DFT results

We ran r2SCAN on a (100)-oriented surface of Co₇Cu in Imm2 (3.7 Å slab) and found that its surface energy is 2.48 J/m². We ran SevenNet-l3i5 (machine-learned potential) on a (112̄0)-oriented surface of TiCoSi₄ in R3̄m (5.4 Å slab) and found that its surface energy is 1.62 J/m². When a (100)-oriented surface of InGa₃AlP₅ in Imm2 (7.8 Å slab) is calculated with PBEsol, the surface energy is 0.84 J/m². When the (110) surface of CsO in Cmce (13.3 Å film) is calculated with r²SCAN+D4, the surface energy is 0.29 J/m². We ran r2SCAN on a (100)-oriented surface of Ca₄Pd₂N in I4/mmm (7.0 Å slab) (remark: doubtful: it includes the strain energy of another functional's geometry) and found that its surface energy is 0.68 J/m². We ran optB86b-vdW on a (110)-oriented surface of Sb₃Te₂Se₂ in C2/m (12.2 Å slab) (remark: doubtful: it includes the strain energy of another functional's geometry) and found that its surface energy is 0.39 J/m². We ran PBEsol on a (110)-oriented surface of K₃Sb₂ in C2/c (19.3 Å slab) and found that its surface energy is 0.18 J/m². When a (110)-oriented surface of Ba₄SbBr₅ in C2/m (4.7 Å slab) is calculated with PBEsol, the surface energy is 0.28 J/m². We ran LDA on the (11-20) surface of Zr4CN3 in P-3m1 (8.0 Å film) (remark: doubtful: it includes the strain energy of another functional's geometry) and found that its surface energy is 3.01 J/m². We ran HSEsol on a (100)-oriented surface of Mg₂Ru₂P in P4/mbm (9.0 Å slab) (remark: doubtful: it includes the strain energy of another functional's geometry) and found that its surface energy is 2.08 J/m². We ran PBEsol on a (100)-oriented surface of Cs₂VF₄ in I4/mmm (10.6 Å slab) (remark: not the ground state) and found that its surface energy is 0.38 J/m². When the (100) surface of La4Cu2O in I4/mmm (7.4 Å film) is calculated with SevenNet-0 (machine-learned potential), the surface energy is 0.49 J/m². When a (010)-oriented surface of GaAl₄PAs₄ in Imm2 (10.0 Å slab) is calculated with AM05 (remark: doubtful: it includes the strain energy of another functional's geometry), the surface energy is 0.80 J/m². We ran HSE06 on a (100)-oriented surface of CoGa₂ in I4/mmm (4.0 Å slab) (remark: doubtful: it includes the strain energy of another functional's geometry) and found that its surface energy is 1.28 J/m². We ran HISS on a (010)-oriented surface of InAuAs₂ in C2/m (3.7 Å slab) (remark: doubtful: it includes the strain energy of another functional's geometry) and found that its surface energy is 0.49 J/m². We ran PBEsol on a (100)-oriented surface of MoPd₂ in Cmcm (12.3 Å slab) and found that its surface energy is 2.56 J/m².